HSE gives Ge on Cu's site in CuGePS (R3m) (remark: further charges may be stable) a (+/0) thermodynamic transition level above the valence band edge of 0.62 eV and a (+/0) thermodynamic transition level below the conduction band edge of 0.03 eV.
HSE predicts that a random solid solution of Cu2CdGeTe2Se2 (I-42m, #121) has a theoretical band gap of 0.7 eV.